First-principles data

Crystal & Symmetry & System & Theory & Remark & Result \\
\hline
P4mm PbTiO$_{3}$(001) ferroelectric capacitor with SrO-terminated SrRuO$_{3}$(001) top and bottom electrodes in short circuit & - & 17 cation planes thick, ending in TiO2, cubic perovskite SrRuO3 strained to fit the film, abrupt single-domain model, with Al in place of all the outermost cations at its top interface, polarized toward the top interface & TASK on r2SCAN+rVV10 geometries & not checked against measurements; carriers spilled into the film in r2SCAN+rVV10, so barriers and fields reflect a pinned band edge, not the interface & normal component of the electric field within the film (negative if directed against the polarisation) -3.5 MV/cm \\
NbSi$_{2}$(10$\bar{1}$2) slab with one W atom substituted at the Nb site 1.2 Å below its Si-terminated surface & - & - & r2SCAN+rVV10 on rescaled rev-vdW-DF2 geometries & the same calculation in rev-vdW-DF2 missed its lab check on pure metals & energy to replace one niobium atom with tungsten using the elemental solids as reservoirs 0.82 eV; E$_{segr}$ from a like site at 4.1 Å depth to this site (negative if exothermic) 0.02 eV \\
diamond-cubic Ge & Fd-3m & Zr on Ge's site, neutral, Zr relaxed off the site & DFT-PBEsol & from a small supercell, whose images affect the defect strongly; the host's gap nearly or wholly closes in this functional & longitudinal force constant between Zr and each of the 3 nearest Ge atoms neighboring it or its starting site 8.9 eV/Å²; k$_{stretch}$(Zr–Ge) for the 4th closest Ge to Zr among those adjacent to it or to its initial site 2.0 eV/Å²; Zr–Ge stretching force constant for the 5th to 7th nearest Ge among the neighbors of Zr and of its initial site 0.9 eV/Å² \\
amorphous SiO$_{2}$ slab bearing 4.1 OH per square nanometer of surface & - & band of the O-H stretch of hydrogen-bonded OH bonded to Si (the lower in wavenumber of 2 such; one mode per cell) at the reacting site after the step O-H* + SiH3(NiPr2) → O-SiH3* + HNiPr2, 1.5 nm² supercell & DFT-PBEsol & not checked against measurements; one small patch, and a learned potential made the glass; the product may have lower forms; rough, from few k-points & IR intensity per cell summed over both in-plane directions 2500 km/mol \\
amorphous Al2O3 with 7.2 OH per nm² & - & reaction O-H* + HfCl4 → O-HfCl3* + HCl at a full inhibitor layer of butylphosphonic acid (bound by BuPO3H2 + OH* → PC4H10O3* + H2O; 5.4 per nm²), less one molecule per cell,, 1.11 nm² cell, gas at 10 Pa & transition-state theory on optB88-vdW//r2SCAN+rVV10 & not checked against measurements; from a constrained structure, not a true saddle; one patch of a glass that a learned potential made; the products lie above the transition state; the reference layer relaxed to a lower form; the slab has a lower form; the top may be a constrained point on the way into the layer; with estimated vibrations & log10 of the forward rate constant from the adsorbed state (s⁻¹) at 250 °C 7.0 \\
amorphous multicomponent oxide with In, Ga and Zn cations in a mole ratio of 1:3:6 & - & Ga atom (with a share of the trapped electrons; neighbours O at 1.79, 1.85, 1.87 and 1.93 Å; nearest metal In at 3.05 Å; 2.28 Å from the defect) at an O vacancy (charge 0; the missing O was bonded to 2 In, 1 Ga and 1 Zn; nearest metals Zn at 1.8 Å, In at 1.8 Å, Ga at 2.3 Å, In at 2.6 Å and Zn at 3.3 Å) & DFT-r2SCAN & not checked against measurements; a learned potential made the glass; it may ionize in a larger cell; with the core hole its sign may differ & initial-state Ga 1s binding energy relative to the average for gallium in the defect-free film -0.09 eV; initial-state Ga 1s core-level binding energy shift relative to the same atom in the defect-free structure 0.32 eV \\
InAl7N8 & Cm & interstitial Ti, an ordered alloy & DD-RSH-CAM & a lower state may be missing; this method missed its lab check on levels & PL FWHM (300 K, hole capture, initial charge +2) 0.65 eV \\
gaseous BMe2(NMe3) & - & name: dimethyl(trimethylamine)boron & ωB97M-V//ωB97X-D3(BJ) & - & B 2p character of the vertically ionized orbital 64 %; H 1s character of the vertically ionized orbital 15 %; B 2s character of the vertically ionized orbital 8 %; fraction of the vertically ionized orbital outside the occupied free-atom shells 8 %; rms radius of the hole orbital for vertical ionization 1.8 Å \\